{"compound": "Al3As2Sb", "space_group": "I-4m2", "method": "DFT-PBEsol", "remark": "doubtful", "electron effective mass [m_e]": 0.33}
{"compound": "ScGeBiSe4", "system": "atomically thin sheet", "method": "DFT (LDA)", "electron effective mass [m_e]": 0.22}
{"compound": "HfZr2SiO8", "space_group": "I-4", "system": "on the lattice of HfZr2TiO8", "method": "DFT-PBE", "remark": "doubtful", "electron effective mass [m_e]": 4.00}
{"compound": "Pb2InSbO6", "space_group": "P4/mmm", "method": "DFT (LDA)", "electron effective mass [m_e]": 0.32}
{"compound": "Sb2WO6", "space_group": "Aea2", "system": "+3% biaxial strain in the (010) plane", "method": "DFT-PBEsol", "remark": "doubtful", "electron effective mass [m_e]": 1.34}
{"compound": "Pb2HfTiO6", "space_group": "I4mm", "system": "+2% biaxial strain in the (100) plane, other dimensions held", "method": "DFT-PBEsol", "remark": "doubtful", "electron effective mass [m_e]": 0.55}
{"compound": "Ba2ZrTiO6", "space_group": "Fm-3m", "system": "+1.5% uniaxial strain along [110]", "method": "DFT-PBE", "remark": "doubtful: the result may have an error that comes from the set-up or the analysis", "electron effective mass [m_e]": 0.61}
{"compound": "K2AgTaS4", "space_group": "Fddd", "method": "revPBE", "remark": "doubtful", "electron effective mass [m_e]": 1.76}
{"compound": "Sc4InN5", "space_group": "Immm", "system": "+2.4% uniaxial strain along [001]", "method": "DFT-r2SCAN", "electron effective mass [m_e]": 0.34}
{"compound": "MgIr2O4", "space_group": "Fd-3m", "system": "+3% biaxial strain in the (001) plane, other dimensions held", "method": "mBJ", "remark": "doubtful", "electron effective mass [m_e]": 0.78}
{"compound": "Ta3NbO10", "space_group": "Pmm2", "system": "+3% uniaxial strain along [001]", "method": "DFT-r2SCAN", "electron effective mass [m_e]": 0.62}
{"compound": "HgZnSn2O6", "space_group": "R3", "system": "-1.2% biaxial strain in the (0001) plane", "method": "DFT-PBEsol", "electron effective mass [m_e]": 0.13}